Simulation summary

formula & functional & adsorption energy of H by a learned potential, which relaxed the structure [eV] & adsorption energy of CH3 by a learned potential, which relaxed the structure [eV] & adsorption energy of H less that of CH3 by a learned potential, which relaxed the structure [eV] \\
\hline
full-Heusler GeRu2Ti(110) & learned potential, on a structure that it relaxed and DFT didn't & -0.83 & 0.02 & -0.85 \\